MnRb2Br5 (P4/mmm) | r2SCAN+U | cell volume per atom: 36.2 Å³ per atom
Ga3Te4I2Br9 (P1) | r2SCAN+rVV10 | cell volume per atom: 37.5 Å³ per atom